Calculated properties

Formula	Case	Theory	Remark	Result
baddeleyite-type HfO2	Mn substitutional on Hf, net spin moment: 4 μB for charge -1, 5 μB for charge -2	HSE06	such values missed their lab check	emission FWHM at 0 K for electron capture in charge state -1 0.65 eV
wurtzite ZnO	Ti substitutional on Zn, charge state +2, free-carrier scattering neglected, defect concentration 1 × 10²⁰ cm⁻³, directionally averaged	r2SCAN + T-matrix and Boltzmann transport	this method missed its lab check on dopants that give free carriers; the defect's scattering is probably a little low	lattice thermal conductivity κL at 300 K including only the force-constant perturbation of the defect 37.0 W/m·K